Calculated properties

SiO2 in non-crystalline form, one Ar atom
functional: transition-state theory on r2SCAN+rVV10
remark: not checked against measurements; a learned potential made the glass; uncertain by an order of magnitude or more
log₁₀[P/(mol m⁻¹ s⁻¹ Pa⁻¹)] for the dilute gas at 25 °C, 5-cell median: -34.0